First-principles data

r²SCAN run on Ba3Pd3Ga [C2/m] finished: average Bader volume of Ba = 30.2 Å3, average Bader volume of Pd = 31.5 Å3, average Bader volume of Ga = 20.5 Å3
HSE06 run on BaMgSbF [P4/nmm] finished: calculated band gap E_g = 1.8 eV
r²SCAN run on YCuAu [Cmcm] finished: energy width ΔE of the hyperbolic window = 0.00 eV, interband ε_2 averaged over 800–2500 nm = 32
HSE06 run on CdMn3Cl8 [R-3m] finished: calculated band gap E_g = 4.5 eV
r²SCAN run on MgNiRh4In2 [P4/mmm] finished: Ni–Rh nearest-neighbor distance = 2.66 Å, Rh–In nearest-neighbor distance = 2.66 Å, Mg–Rh nearest-neighbor distance = 2.73 Å
r2SCAN+U run on RbMn2PuI8 [P-3] finished: magnetic moment at the Mn site = 4.48 μB, magnetic moment at the Pu site = 4.97 μB
r²SCAN run on BaSrMgZn [F-43m] finished: mean Bader charge on barium atoms = 0.92 e, mean Bader charge on strontium atoms = 1.18 e, mean Bader charge on magnesium atoms = -0.84 e, mean Bader charge on zinc atoms = -1.26 e
r²SCAN run on Ti2Co3Si2 [R3m] finished: Ti–Co nearest-neighbor distance = 2.36 Å, Co–Si nearest-neighbor distance = 2.39 Å
HSE06 run on PbZrGeO5 [C2/c] finished: calculated minimum direct band gap = 4.51 eV, calculated band gap with SOC = 4.04 eV, calculated direct gap E_g,dir with spin-orbit coupling included = 4.23 eV
r²SCAN run on AlTi3N2 MAX phase finished: Fermi-level DOS projected onto Al 3p orbitals (per eV per Al atom) = 0.074, Fermi-level DOS projected onto Ti 3d orbitals (per eV per Ti atom) = 0.84, Fermi-level DOS projected onto N 2p orbitals (per eV per N atom) = 0.14
r²SCAN run on double perovskite Sr2InSbO6, Mössbauer hyperfine parameters of 121Sb finished: Sb IS vs. InSb = 8.31 mm/s, Sb quadrupole coupling constant = -0.32 mm/s, zz component of the Sb electric-field-gradient tensor in its principal axis system = 0.73 ×10²¹ V/m², η of the EFG at Sb = 0.31
r²SCAN run on Sr2Au3 [Cmcm] finished: real part ε_1 of the complex permittivity for 633 nm light = -4.0, ε_2 at 633 nm = 11